Calculated properties

Calculations on FeIr9Sc2 (#123) with r2SCAN yield a computed bandgap of 0.00 eV.